First-principles data

Q: What does LAK on r2SCAN geometries give for an O atom (bonded to 1 In, 1 Ga and 2 Zn; 3.42 Å from the defect) at an O vacancy (charge +2; the missing O was bonded to 2 Ga and 1 Zn; nearest metals Ga at 1.8 Å, Zn at 2.0 Å, Ga at 2.1 Å, Ga at 3.3 Å and Ga at 3.7 Å) in underdense amorphous InGaZnO4 of density 5.53 g/cm³ (remark: such values missed their lab check; a learned potential made the glass; the sign means little, as η is near 1)?
A: The quadrupole coupling C_Q of ¹⁷O is -2.67 MHz.